Simulation summary

When a neutral I vacancy (VI) (site 2 of 2) in monoclinic SnI2O6F2 [P2_1] (44 atoms per supercell) is calculated with rVV10, the net spin moment of the cell is 1 μB and the largest spin moment on one atom is 0.308 μB. We ran WC on a neutral Zn vacancy (site 2 of 2) in MgCdZn6O8 [P3m1] (32-atom cell) and found that its net spin moment of the cell is 1.952 μB and its largest spin moment on one atom is 0.449 μB. We ran WC on a neutral Ca vacancy (VCa) in monoclinic Ca2CrTaO6 [C2/m] (40 atoms per supercell) (remark: not the ground state) and found that its net spin moment of the cell is 10 μB and its largest spin moment on one atom is 2.263 μB. When a Ti-on-Si substitution (TiSi) in orthorhombic copper(II) metasilicate [Pmma] (dopant: Ti, 25%) is calculated with DFT (LDA) (remark: not the ground state), the net spin moment of the cell is 3.999 μB and the largest spin moment on one atom is 0.607 μB. We ran r²SCAN+rVV10 on a Ti-on-Sc substitution (TiSc) (next to 6 C) in rhombohedral ScAl2CNO [R-3m] (1 out of 6) (remark: doubtful) and found that its net spin moment of the cell is 0.361 μB and its largest spin moment on one atom is 0.145 μB. We ran DFT (r2SCAN) on a vanadium-on-Bi substitution in rhombohedral double perovskite Ba2BiTaO6 (1 out of 4) and found that its net spin moment of the cell is 2 μB and its largest spin moment on one atom is 1.714 μB. When a Cl-on-O substitution (ClO) (4-fold site) in Ruddlesden–Popper NaNdTiO4 [P4/nmm] (dopant: Cl, 6.25%) is calculated with DFT (PBEsol) (remark: doubtful), the net spin moment of the cell is 12.75 μB and the largest spin moment on one atom is 2.937 μB. We ran r²SCAN+D3(BJ) on a neutral B vacancy (next to 4 P) in Al3B3P4As2 [P3m1] (48-atom cell) (remark: doubtful) and found that its net spin moment of the cell is 0.997 μB.